{"compound": "AgCr(SeO₃)₂", "space_group": "Pna2₁, #33", "method": "r2SCAN+U shifted to the HSE06 gap", "refractive index n along [100] at λ = 589 nm": 2.00, "real part of the refractive index for E ∥ b at 589 nm": 2.09, "refractive index at 589 nm for light polarized along c": 2.05}
{"compound": "Ca₃SbAs", "space_group": "Pmmn, #59", "method": "r2SCAN+rVV10 shifted to the HSE06 gap", "refractive index n along [100] at λ = 589 nm": 3.52, "real part of the refractive index for E ∥ b at 589 nm": 3.67, "refractive index at 589 nm for light polarized along c": 4.43}
{"compound": "Cs₂(N₃)I", "space_group": "P4/mbm, #127", "method": "r2SCAN shifted to the HSE06 gap with spin–orbit coupling", "n_⊥c (λ = 589 nm)": 1.88, "refractive index at 589 nm for light polarized along c": 1.70}
{"compound": "PrGdV2O8", "space_group": "I-4m2", "method": "r2SCAN shifted to the HSE06 gap", "n_⊥c (λ = 589 nm)": 2.01, "refractive index at 589 nm for light polarized along c": 2.19}
{"compound": "KGdHgS₃", "space_group": "Cmcm, #63", "method": "r2SCAN+rVV10 shifted to the HSE06 gap", "refractive index n along [100] at λ = 589 nm": 2.46, "real part of the refractive index for E ∥ b at 589 nm": 2.35, "refractive index at 589 nm for light polarized along c": 2.57}
{"compound": "Na₂MgF₄", "space_group": "Pbam, #55", "method": "r2SCAN shifted to the HSE06 gap", "refractive index n along [100] at λ = 589 nm": 1.34, "real part of the refractive index for E ∥ b at 589 nm": 1.34, "refractive index at 589 nm for light polarized along c": 1.35}
{"compound": "Cs2LiNbS4", "space_group": "P-1", "method": "r2SCAN+rVV10 shifted to the HSE06 gap", "principal refractive index at 589 nm approximately along b*": 2.18, "n at 589 nm along the indicatrix axis 36° from the crystallographic c axis": 2.22, "refractive index n at 39° from [100] (λ = 589 nm)": 2.25}
{"compound": "C₆H₄Cl₂CuN₂", "space_group": "P2₁/c, #14", "method": "r2SCAN+rVV10 shifted to the HSE06 gap", "refractive index n at 7° from [100] (λ = 589 nm)": 1.64, "real part of the refractive index for E ∥ b at 589 nm": 1.88, "refractive index at 589 nm for light polarized nearly perpendicular to the ab plane": 1.91}
{"compound": "Na₂HPO₄", "space_group": "P2₁, #4", "method": "r2SCAN shifted to the HSE06 gap", "n at 589 nm along the indicatrix axis 27° from the crystallographic c axis": 1.50, "real part of the refractive index for E ∥ b at 589 nm": 1.51, "refractive index n at 53° from [100] (λ = 589 nm)": 1.56, "measured": "Na2HPO4 (P21/m): refractive index = 1.499 (at 589 nm, middle principal value)"}
{"compound": "Bi₂CuTaO₆", "space_group": "P2₁/c, #14", "method": "r2SCAN shifted to the HSE06 gap with spin–orbit coupling", "refractive index n at 23° from [100] (λ = 589 nm)": 2.59, "real part of the refractive index for E ∥ b at 589 nm": 2.62, "n at 589 nm along the indicatrix axis 51° from the crystallographic c axis": 2.74}
{"compound": "RbPuCl₅", "space_group": "C2/c, #15", "method": "r2SCAN+rVV10 shifted to the HSE06 gap", "refractive index n at 30° from [100] (λ = 589 nm)": 1.81, "n at 589 nm along the indicatrix axis 55° from the crystallographic c axis": 1.87, "real part of the refractive index for E ∥ b at 589 nm": 1.91}
{"compound": "Na3Y2AcS6", "space_group": "C2/m", "method": "r2SCAN shifted to the HSE06 gap", "n(589 nm, E ⊥ ab)": 2.19, "real part of the refractive index for E ∥ b at 589 nm": 2.31, "refractive index n along [100] at λ = 589 nm": 2.31}
{"compound": "Cs₄(HSeO₄)(HSO₄)₃", "space_group": "P1, #1", "method": "r2SCAN shifted to the HSE06 gap", "refractive index n at 55° from [100] (λ = 589 nm)": 1.54, "refractive index at 589 nm for light polarized nearly perpendicular to the ab plane": 1.56, "refractive index n at 35° from [100] (λ = 589 nm)": 1.58}
{"compound": "LiVO₂F₂", "space_group": "P2₁/c, #14", "method": "r2SCAN shifted to the HSE06 gap", "refractive index n at 24° from [100] (λ = 589 nm)": 1.99, "real part of the refractive index for E ∥ b at 589 nm": 2.15, "n at 589 nm along the indicatrix axis 38° from the crystallographic c axis": 2.24}
{"compound": "Ca₂(O₂)F₂", "space_group": "C2/m, #12", "method": "r2SCAN shifted to the HSE06 gap", "real part of the refractive index for E ∥ b at 589 nm": 1.54, "refractive index n at 45° from [100] (λ = 589 nm)": 1.57, "n at 589 nm along the indicatrix axis 37° from the crystallographic c axis": 1.66}
{"compound": "Sr₃H₅Br", "space_group": "Cmcm, #63", "method": "r2SCAN shifted to the HSE06 gap", "refractive index n along [100] at λ = 589 nm": 1.97, "real part of the refractive index for E ∥ b at 589 nm": 1.97, "refractive index at 589 nm for light polarized along c": 1.98}
{"compound": "SrAg₂Te₂", "space_group": "C2/c, #15", "method": "r2SCAN+rVV10 shifted to the HSE06 gap", "refractive index n at 36° from [100] (λ = 589 nm)": 2.84, "real part of the refractive index for E ∥ b at 589 nm": 3.23, "n at 589 nm along the indicatrix axis 37° from the crystallographic c axis": 3.42}
{"compound": "SrCuScSe3", "space_group": "Cmcm", "method": "r2SCAN shifted to the HSE06 gap", "refractive index n along [100] at λ = 589 nm": 3.03, "real part of the refractive index for E ∥ b at 589 nm": 2.91, "refractive index at 589 nm for light polarized along c": 3.11}
{"compound": "CuC₁₀N₂H₆I₄Br₂", "space_group": "P1̄, #2", "method": "r2SCAN+rVV10 shifted to the HSE06 gap", "n at 589 nm along the indicatrix axis 46° from the crystallographic c axis": 1.87, "refractive index for 589 nm light polarised at an angle of 28° to the b-axis": 1.95, "refractive index n at 37° from [100] (λ = 589 nm)": 2.32}
{"compound": "Ca₄Ti₄GeSi₃O₂₀", "space_group": "P1, #1", "method": "r2SCAN shifted to the HSE06 gap", "index of refraction for 589 nm light polarized perpendicular to the bc-plane": 1.94, "refractive index at 589 nm for light polarized along c": 1.95, "real part of the refractive index for E ∥ b at 589 nm": 2.11}
{"compound": "NaLuSe₂", "space_group": "R3̄m, #166", "method": "r2SCAN+rVV10 shifted to the HSE06 gap", "n_⊥c (λ = 589 nm)": 2.55, "refractive index at 589 nm for light polarized along c": 2.38}
{"compound": "Rb₃MnIn₃Br₈", "space_group": "R3̄m, #166", "method": "r2SCAN+U+rVV10 shifted to the HSE06 gap", "n_⊥c (λ = 589 nm)": 1.96, "refractive index at 589 nm for light polarized along c": 1.91}
{"compound": "K₃Cu₂HP₄O₁₄", "space_group": "P1̄, #2", "method": "r2SCAN shifted to the HSE06 gap", "refractive index for 589 nm light polarised at an angle of 51° to the b-axis": 1.54, "n at 589 nm along the indicatrix axis 38° from the crystallographic c axis": 1.58, "refractive index n at 4° from [100] (λ = 589 nm)": 1.65}
{"compound": "Rb₃Pm₃ZrS₈", "space_group": "R3̄m, #166", "method": "r2SCAN+rVV10 shifted to the HSE06 gap", "n_⊥c (λ = 589 nm)": 2.42, "refractive index at 589 nm for light polarized along c": 2.21}